Simulation summary

MgN₀.₁O₀.₈₆ on GaN by r2SCAN (remark: a learned potential made the glass) -> insulator density 2.93 g/cm³, insulator's optical permittivity 3.14
P₀.₅Y₀.₅O₁.₄₅N₀.₃₆ on 4H-SiC by r2SCAN (remark: a learned potential made the glass) -> insulator density 3.73 g/cm³, insulator's optical permittivity 3.14
Ca₀.₆Si₀.₄O₁.₄ on GaN by r2SCAN (remark: a learned potential made the glass) -> insulator density 2.73 g/cm³, insulator's optical permittivity 2.67
Al₀.₆Ta₀.₄O₁.₉ on GaN by r2SCAN (remark: a learned potential made the glass) -> insulator density 4.99 g/cm³, insulator's optical permittivity 3.12
GeSiO₄ on GaN by r2SCAN (remark: a learned potential made the glass) -> insulator density 3.00 g/cm³, insulator's optical permittivity 2.36
Al₀.₉B₀.₁O₁.₅ on GaN by r2SCAN (remark: a learned potential made the glass) -> insulator density 2.74 g/cm³, insulator's optical permittivity 2.55
Al₀.₅Sc₀.₅O₁.₂₉N₀.₁₄ on 4H-SiC by r2SCAN (remark: a learned potential made the glass) -> insulator density 3.25 g/cm³, insulator's optical permittivity 3.54
amorphous P0.9Al0.1O2.4 on 4H-SiC by r2SCAN (remark: a learned potential made the glass) -> insulator density 1.85 g/cm³, insulator's optical permittivity 1.94
Al₀.₉Pr₀.₁O₁.₅ on GaN by r2SCAN (remark: a learned potential made the glass) -> insulator density 3.36 g/cm³, insulator's optical permittivity 2.79
amorphous Si0.7Er0.3O1.85 on GaN by r2SCAN (remark: a learned potential made the glass) -> insulator density 4.06 g/cm³, insulator's optical permittivity 2.57
Hf₀.₇Si₀.₃O₁.₇₁N₀.₁₉ on 4H-SiC by r2SCAN (remark: a learned potential made the glass) -> insulator density 6.62 g/cm³, insulator's optical permittivity 3.49
Al₀.₅P₀.₅O₁.₂₂N₀.₅₂ on GaN by r2SCAN (remark: a learned potential made the glass) -> insulator density 2.44 g/cm³, insulator's optical permittivity 2.58
amorphous Si0.7Al0.3O1.85 on GaN by r2SCAN (remark: a learned potential made the glass) -> insulator density 2.29 g/cm³, insulator's optical permittivity 2.20
Si₀.₃Hf₀.₇O₂ on 4H-SiC by r2SCAN (remark: a learned potential made the glass) -> insulator density 6.66 g/cm³, insulator's optical permittivity 3.37
amorphous Hf0.8Sm0.2O1.9 on GaN by r2SCAN (remark: a learned potential made the glass) -> insulator density 8.87 g/cm³, insulator's optical permittivity 4.17
Si₀.₄Zr₀.₆O₂ on 4H-SiC by r2SCAN (remark: a learned potential made the glass) -> insulator density 3.83 g/cm³, insulator's optical permittivity 3.32
Al₀.₉Si₀.₁O₁.₅₅ on 4H-SiC by r2SCAN (remark: a learned potential made the glass) -> insulator density 2.67 g/cm³, insulator's optical permittivity 2.49
Zn₀.₆B₀.₄O₁.₂ on 4H-SiC by r2SCAN (remark: a learned potential made the glass) -> insulator density 3.85 g/cm³, insulator's optical permittivity 2.88
Ta₂O₅ on 4H-SiC by r2SCAN (remark: a learned potential made the glass) -> insulator density 6.86 g/cm³, insulator's optical permittivity 3.91
Ti₀.₉Al₀.₁O₁.₄₂N₀.₃₅ on GaN by r2SCAN (remark: a learned potential made the glass) -> insulator density 3.57 g/cm³, insulator's optical permittivity 5.61
Al₀.₉La₀.₁O₁.₅ on GaN by r2SCAN (remark: a learned potential made the glass) -> insulator density 3.30 g/cm³, insulator's optical permittivity 2.77
La₀.₈Si₀.₂O₁.₃₇N₀.₁₅ on GaN by r2SCAN (remark: a learned potential made the glass) -> insulator density 5.57 g/cm³, insulator's optical permittivity 4.01
La₀.₅Si₀.₅O₁.₂₇N₀.₃₂ on GaN by r2SCAN (remark: a learned potential made the glass) -> insulator density 4.62 g/cm³, insulator's optical permittivity 3.52
amorphous Ti0.5Zr0.5O1.45N0.36 on 4H-SiC by r2SCAN (remark: a learned potential made the glass) -> insulator density 4.65 g/cm³, insulator's optical permittivity 5.67